Calculated properties

Q: What does r²SCAN give for Ti8C3N2 (space group C2/m)?
A: The density is 4.74 g/cm³, the energy above competing phases is 17 meV/atom, the cohesive energy is 6.55 eV/atom and the states at Fermi level is 0.44 per eV per atom.

Task: estimate the r2SCAN+rVV10 result for ThAsTe (space group P4/nmm).
Answer: density 8.78 g/cm³, energy above competing phases 11 meV/atom, cohesive energy 5.31 eV/atom and states at Fermi level 0.21 per eV per atom

Task: estimate the r2SCAN+rVV10 result for Ba4Nd4Zn3PtO15 (space group P63mc).
Answer: density 7.28 g/cm³ and energy above competing phases -3 meV/atom

Q: What does r²SCAN give for RhFe$_4$Ge (space group P4/mmm)?
A: The density is 8.91 g/cm³, the energy above competing phases is 127 meV/atom, the cohesive energy is 4.73 eV/atom and the states at Fermi level is 0.38 per eV per atom.

Q: What does HSE06+D3 give for Th$_2$RhBr$_2$ (space group R$\bar{3}$m)?
A: The density is 8.40 g/cm³ and the energy above competing phases is 47 meV/atom.

Experimentally, NiGd (Cmcm) has a density of 8705 kg/m³ (CrB type, polycrystal).
Task: estimate the r²SCAN result for NiGd (space group Cmcm).
Answer: density 8.81 g/cm³, energy above competing phases -26 meV/atom, cohesive energy 4.65 eV/atom and states at Fermi level 0.69 per eV per atom

Task: estimate the r2SCAN+rVV10 result for MgSrBaP$_2$ (space group Cmc2$_1$).
Answer: density 3.66 g/cm³, energy above competing phases 49 meV/atom and cohesive energy 3.82 eV/atom

Task: estimate the r²SCAN result for BaLaMgRuO6 (space group Cm).
Answer: density 6.51 g/cm³, energy above competing phases 14 meV/atom and cohesive energy 5.75 eV/atom

Q: What does r²SCAN give for In$_4$PdSr (space group Cmcm)?
A: The density is 7.33 g/cm³, the energy above competing phases is 2 meV/atom, the cohesive energy is 3.14 eV/atom and the states at Fermi level is 0.35 per eV per atom.

Q: What does r2SCAN+U+rVV10 give for Ca$_2$O$_6$ (space group C2/m)?
A: The density is 2.77 g/cm³ and the energy above competing phases is 202 meV/atom.

Q: What does r²SCAN give for Zn$_4$O$_3$S (space group R3m)?
A: The density is 5.25 g/cm³, the energy above competing phases is 121 meV/atom, the cohesive energy is 3.52 eV/atom and the states at Fermi level is 0.05 per eV per atom.

Q: What does r²SCAN give for BaTb2Se4 (space group Pnma)?
A: The density is 6.24 g/cm³ and the energy above competing phases is -61 meV/atom.

Q: What does r²SCAN give for Ag5B3 (space group I4/mcm)?
A: The density is 8.96 g/cm³, the energy above competing phases is 656 meV/atom, the cohesive energy is 3.46 eV/atom and the states at Fermi level is 0.17 per eV per atom.

Task: estimate the r²SCAN result for In$_2$Ti$_2$N (space group R$\bar{3}$m).
Answer: density 6.84 g/cm³, energy above competing phases 35 meV/atom, cohesive energy 4.72 eV/atom and states at Fermi level 0.56 per eV per atom

Task: estimate the r²SCAN result for Ca3Au (space group Pnma).
Answer: density 4.01 g/cm³, energy above competing phases 2 meV/atom, cohesive energy 2.92 eV/atom and states at Fermi level 0.87 per eV per atom

Q: What does r2SCAN+rVV10 give for Al$_3$SmBr$_{12}$ (space group P3$_1$21)?
A: The density is 3.57 g/cm³ and the energy above competing phases is 12 meV/atom.

Q: What does r²SCAN give for Al$_2$MgSiN$_4$ (space group I$\bar{4}$2m)?
A: The density is 3.21 g/cm³, the energy above competing phases is 43 meV/atom and the cohesive energy is 5.55 eV/atom.

Task: estimate the r²SCAN result for Fe3CoAl4 (space group P4/mmm).
Answer: density 5.66 g/cm³, energy above competing phases 15 meV/atom, cohesive energy 4.44 eV/atom and states at Fermi level 0.23 per eV per atom

Task: estimate the r2SCAN+rVV10 result for HgCu$_2$SiTe$_3$Se (space group Cm).
Answer: density 6.49 g/cm³, energy above competing phases 23 meV/atom and cohesive energy 3.18 eV/atom

Task: estimate the r²SCAN result for CuPt-type In$_{0.5}$Ga$_{0.5}$P.
Answer: density 4.45 g/cm³, energy above competing phases 42 meV/atom and cohesive energy 3.41 eV/atom

Task: estimate the GGA-PBEsol result for scandium digermanide (ScGe$_2$) (space group Cmcm).
Answer: density 5.92 g/cm³, energy above competing phases -35 meV/atom and states at Fermi level 0.37 per eV per atom

In experiments on LiInS2 (Pna21), the density is 3.44 g/cm³ (single crystal, annealed, rose-coloured).
Task: estimate the r2SCAN+rVV10 result for beta-NaFeO2-type lithium thioindate.
Answer: density 3.43 g/cm³, energy above competing phases -48 meV/atom and cohesive energy 3.72 eV/atom

Q: What does r2SCAN+U give for Ta$_2$Cu$_2$O$_7$ (space group P$\bar{1}$)?
A: The density is 6.94 g/cm³ and the energy above competing phases is 93 meV/atom.

Q: What does r²SCAN give for AgNi$_3$N (space group Pm$\bar{3}$m)?
A: The density is 9.07 g/cm³, the energy above competing phases is 9 meV/atom, the cohesive energy is 4.32 eV/atom and the states at Fermi level is 0.64 per eV per atom.

Q: What does r²SCAN give for AgPt$_5$P (space group P4/mmm)?
A: The density is 16.95 g/cm³, the energy above competing phases is 26 meV/atom and the states at Fermi level is 0.73 per eV per atom.

Q: What does r²SCAN give for TiAs (space group Fm-3m)?
A: The density is 5.87 g/cm³, the energy above competing phases is 99 meV/atom, the cohesive energy is 4.74 eV/atom and the states at Fermi level is 0.62 per eV per atom.

As measured, KBO2 (R-3c) has a density of 2.3 g/cm³ (298 K).
Q: What does r²SCAN give for potassium metaborate (KBO$_2$) (space group R$\bar{3}$c)?
A: The density is 2.40 g/cm³, the energy above competing phases is -49 meV/atom and the cohesive energy is 5.65 eV/atom.

Q: What does r²SCAN give for Li3La2Ni2 (space group Cmmm)?
A: The density is 4.20 g/cm³, the energy above competing phases is 24 meV/atom, the cohesive energy is 3.26 eV/atom and the states at Fermi level is 0.58 per eV per atom.

Q: What does r2SCAN+rVV10 give for ordered MgTe$_{0.25}$S$_{0.75}$ (space group R3m)?
A: The density is 2.67 g/cm³, the energy above competing phases is 94 meV/atom and the cohesive energy is 3.81 eV/atom.

Task: estimate the r²SCAN result for Pd$_{16}$B$_3$ (space group C2/c).
Answer: density 10.91 g/cm³, energy above competing phases 0 meV/atom, cohesive energy 4.65 eV/atom and states at Fermi level 0.33 per eV per atom

Task: estimate the r²SCAN result for InCo$_4$O$_8$ (space group F$\bar{4}$3m).
Answer: density 5.88 g/cm³, energy above competing phases 69 meV/atom, cohesive energy 4.70 eV/atom and states at Fermi level 0.45 per eV per atom

Q: What does r²SCAN give for Ag$_3$MgY$_4$ (space group Pmmm)?
A: The density is 5.93 g/cm³, the energy above competing phases is 14 meV/atom and the states at Fermi level is 0.70 per eV per atom.